Calculated properties

transition-state theory on RPBE//r2SCAN+rVV10 predicts that the reaction O-Mo(NMe2)3* + H2O → O-Mo(NMe2)2(OH)* + HNMe2 (co-reactant's ligand exchange; following O-H* + Mo(NMe2)4 → O-Mo(NMe2)3* + HNMe2; the grafted Mo is bonded to one O of the surface) on α-cristobalite SiO$_2$(101) with single silanols (one OH per surface Si) at 4.9 per nm² (1.63 nm² simulation cell) (remark: r2SCAN+rVV10 missed its lab check on barriers; a lower path may exist; the products lie above the transition state) has a log10 of the rate of crossing the barrier in s⁻¹ (from the gas at 1 Torr, per free site, 100 °C) of -4.1, a log10 of the rate of crossing the barrier in s⁻¹ (from the gas at 1 Torr, per free site, 200 °C) of -3.0, a log10 of the rate of crossing the barrier in s⁻¹ (from the gas at 1 Torr, per free site, 300 °C) of -2.3 and a log10 of the rate of crossing the barrier in s⁻¹ (from the gas at 1 Torr, per free site, 400 °C) of -1.8.
transition-state theory on RPBE//r2SCAN+rVV10 gives the etch step (*Si)GeCl3 + Cl(g) → *Si• + GeCl4(g) (Cl• breaking the last Ge-Si back bond, from the Ge side; once the site has reacted with 2 Cl2; Ge in place of the reacting Si atom) on Si(100) 2×1 with both atoms of every dimer bearing one Cl (in-plane supercell area: 1.18 nm2) (remark: r2SCAN+rVV10 missed its lab check on barriers; a lower path may exist; includes the strain of a crowded layer; semilocal DFT tends to lower or remove radicals' barriers; without the halogen atom's spin-orbit coupling) a log10 of the rate of crossing the barrier in s⁻¹ (from the gas at 1 Torr, per free site, 25 °C) of -1.6, a log10 of the rate of crossing the barrier in s⁻¹ (from the gas at 1 Torr, per free site, 250 °C) of 0.9 and a log10 of the rate of crossing the barrier in s⁻¹ (from the gas at 1 Torr, per free site, 600 °C) of 2.3.
transition-state theory on rev-vdW-DF2//r2SCAN+rVV10 predicts that the reaction C2H4(g) → C2H4* (addition to dangling bonds; one C atom bonds to each site) at the two atoms of one dimer (bare Ge and bare Ge) on Si(001)-(2×1):H surface, apart from the reacting sites (2.36 nm² simulation cell) (remark: r2SCAN+rVV10 missed its lab check on barriers) has a log10 of the rate of crossing the barrier in s⁻¹ (from the gas at 1 Torr, per free site, 400 °C) of 3.4, a log10 of the rate of crossing the barrier in s⁻¹ (from the gas at 1 Torr, per free site, 600 °C) of 3.1, a log10 of the rate of crossing the barrier in s⁻¹ (from the gas at 1 Torr, per free site, 800 °C) of 2.9, a log10 of the rate of crossing the barrier in s⁻¹ (from the gas at 1 Torr, per free site, 1000 °C) of 2.8, a log10 of the rate constant of crossing the barrier in s⁻¹ (from the adsorbed state, 400 °C) of 9.9 and a log10 of the rate constant of crossing the barrier in s⁻¹ (from the adsorbed state, 600 °C) of 10.4.
transition-state theory on HSE06-D3(BJ)//r2SCAN+rVV10 with a ωB97M-V cluster correction predicts that the reaction H(g) + CH3* → CH4(g) (abstraction by a radical) at a surface Si atom on otherwise hydrogen-covered 4H-SiC(0001) (neighbouring Si capped by H, 0.98 nm² simulation cell) (remark: r2SCAN+rVV10 missed its lab check on barriers) has a log10 of the rate of crossing the barrier in s⁻¹ (from the gas at 1 Torr, per free site, 1100 °C) of 1.4, a log10 of the rate of crossing the barrier in s⁻¹ (from the gas at 1 Torr, per free site, 1350 °C) of 2.1 and a log10 of the rate of crossing the barrier in s⁻¹ (from the gas at 1 Torr, per free site, 1600 °C) of 2.7.